DFT results

| compound | symmetry | system | functional | remark | result |
|---|---|---|---|---|---|
| tetragonal La5NS4(110) | #139 | film 11.5 angstroms in thickness | DFT (PBEsol) | - | density of electronic states g(E) within roughly 0.2 eV on either side of the Fermi level 0.490 states/eV per atom |
| triclinic Ga3In2P4Sb | #1 | neutral missing P atom (site 2 of 4), relative to the pure elements, supercell of 30 atoms | DFT (LDA) | doubtful: it includes the strain energy of another functional's geometry | ΔE_f 3.0 eV |
| triclinic MoNa4N2O2 | #2 | F-on-O substitution (4-fold site), 1 out of 8 | r2SCAN+D3(BJ)-ATM | doubtful: it includes the strain energy of another functional's geometry | substitutional energy 0.4 eV |
| tetragonal HfTi2Si2 (hafnium titanium silicide) | #127 | (101) facet, film 7.5 angstroms in thickness | hybrid DFT (HSE06) | - | calculated band-gap energy 0.0 eV |
| rhombohedral Ru2Ir2Co intermetallic | #160 | (11-20) facet, film 8.0 angstroms in thickness | DFT (PBEsol) | - | magnetic moment per atom 0.3 μ_B/atom |
| MgTeO4 | F-43m | - | SCAN0 | - | calculated band-gap energy 5.9 eV |
| monoclinic RbKSe5 (rubidium potassium selenide) | #8 | - | HISS | - | calculated minimum direct energy gap 2.218 eV; directional harmonic mean hole mass ⟨1/m_h*⟩⁻¹ 0.539 m₀ |
| CsSn2Br5 | Fmmm | neutral Sn vacancy, 32-atom cell | r2SCAN0 | - | calculated energy separation between the highest filled and lowest empty states 2.623 eV |